Calculated properties

Q: What does PBEsol give for BaMg6Li2Au2 in Amm2, orthorhombic?
A: The formation enthalpy is -0.29 eV/atom.

Q: What does MGGAC give for Mn4GaSn in Cmmm, orthorhombic?
A: The DOS within ~0.2 eV of EF is 0.888 states/eV per atom.